{"formula": "gaseous SiFClBr2", "case": "name: dibromochlorofluorosilane", "xc": "ωB97X-D3(BJ)", "Cl-Si-F angle [degrees]": 108}